DFT results

r2SCAN gives substitutional Pd on the Zr site in amorphous ZrB₂ (average over sites) (remark: a learned potential made the glass) a QTAIM charge of Pd of -0.39 e, a Bader volume of Pd of 17.4 Å3, a Pd magnetic moment of 0 μB and a separation of the palladium atom from its closest neighbor of 2.22 angstrom.
r2SCAN gives Pd migration by the vacancy mechanism in RuSi (Pm-3m) (on Si's site, paired with a vacancy of Si) a QTAIM charge of Pd in the ground-state configuration of -0.23 e, a magnetic moment of the palladium atom in the minimum-energy configuration of 0 μB, a relaxation volume in the lowest-energy state of -2.1 Å3, a shortest Pd–Ru interatomic distance in the most stable configuration of 2.59 angstrom and a shortest Pd–Si interatomic distance in the most stable configuration of 2.87 angstrom.
r2SCAN on r2SCAN+rVV10 geometries gives a surface Pd atom (bonded to 9 Pd, and to Ga of the adsorbate; level with the adsorbate-free surface's top heavy atom; one of 3 alike) beside reacted GaMe3 (split into CH3Ga (on Pd) and 2 × CH3 (on Pd)) on clean Pd(111) surface (θ = 0.95 nm⁻²) (remark: other products may be lower) a net Bader charge of the palladium atom in the ground state of -0.16 e, an atoms-in-molecules (AIM) charge on Pd with the core vacancy present and its charge counted of 0.06 e and a full span of initial-state Pd 3d5/2 XPS shifts within the set of like atoms (highest − lowest) of 0.08 eV.
r2SCAN gives palladium diffusion via vacancies in CNb (#225) (replacing carbon, with a carbon-site vacancy as its partner) a QTAIM charge of Pd in the ground-state configuration of -1.02 e, a magnetic moment of the palladium atom in the minimum-energy configuration of 0 μB, a relaxation volume in the lowest-energy state of 12.6 Å3, a shortest Pd–Nb interatomic distance in the most stable configuration of 2.48 angstrom and a shortest Pd–C interatomic distance in the most stable configuration of 3.17 angstrom.
r2SCAN gives Pd on C's site in Ta2C (P-3m1) a q_Bader(Pd) of -1.52 e, a local magnetic moment on Pd of 0 μB, a relaxation volume of 16.6 Å3 and a closest Pd-Ta contact of 2.32 angstrom.